antiferrodistortive strontium titanate, Os replacing Ti (Os_Ti), charge 0, spin 1, about C1 symmetry, nucleus: Os with 6 O at 1.93 to 2.00 Å, part of the defect and with the most spin by PBEsol on HSE06 geometries (remark: transition-metal guests' couplings missed their lab check; much of the isotropic part may be the PAW potential's error; the PAW potential made test molecules' isotropic parts too large; some of the distortion may be the host's own; the orbital term is left out, and may be large; the isotropic part lacks core polarization) -> A_iso(¹⁸⁹Os) -197 MHz